First-principles data

According to scalar-relativistic r2SCAN, a single gas-phase pair of neutral Mn and W atoms (lowest state found, V(r)/(Z_1Z_2e²/4πε_0r)) (remark: not checked against measurements; lacks spin-orbit coupling, which matters here) has a screening function (1 Å apart) of 0.00457, a screening function (1.1 Å apart) of 0.00290, a screening function (1.2 Å apart) of 0.00178, a screening function (1.3 Å apart) of 0.00105, a screening function (1.4 Å apart) of 0.000571 and a screening function (1.5 Å apart) of 0.000280.

At the scalar-relativistic r2SCAN level, a single gas-phase pair of neutral Fe and Hg atoms (lowest state found, V(r)/(Z_1Z_2e²/4πε_0r)) (remark: not checked against measurements) shows a screening function (2.4 Å apart) of -6.38e-06 and a screening function (2.6 Å apart) of -2.07e-05.